DFT results

formula	symmetry	case	functional	remark	mean electron effective mass [electron masses]
trigonal Ga2BP3	P3m1, trigonal	-	GLLB-SC	doubtful	0.25
tetragonal LiCaAs	P4/nmm, tetragonal	-	LAK	-	0.28
SrAgSbSe3	P21/m	-	DFT (PBEsol)	-	0.22
monoclinic PbMn2Br6	C2/m, monoclinic	free-standing 2D crystal, 2 layers	r2SCAN+rVV10	-	1.42
rhombohedral Na2ZrCl6	R-3, rhombohedral	free-standing 2D crystal, 1 layer	r2SCAN+D3(BJ)	doubtful	2.68
TiCl2	R3m	sheet, 1 layer	r2SCAN+D3(BJ)	-	1.87
rhombohedral Hf4Te3SeH4I4	R3m, rhombohedral	-	r2SCAN+D3(BJ)	-	0.57
orthorhombic In2SeS	Imm2, orthorhombic	free-standing 2D crystal, 2 layers	rVV10	-	0.17
monoclinic Al4Se5S	Cm, monoclinic	-	DFT (r2SCAN)	-	0.38
SrH2S2	P-3m1	-	rVV10	-	0.60
CuSiAsS	R3m	-	hybrid DFT (HSE06)	-	0.26
Sb2S2Te	R-3m	-	LDA (VWN)	-	0.15
orthorhombic ScNbO4	Cmmm, orthorhombic	-	DFT (PBEsol)	-	0.82
ZnSnPSb	Cc	-	hybrid DFT (HSE06)	-	0.06
1T-CaI2	-	free-standing 2D crystal, 4 layers	HSE06+D3	-	0.57
triclinic Li2AlGaSeTe3	P1, triclinic	-	DFT (PBEsol)	doubtful	0.51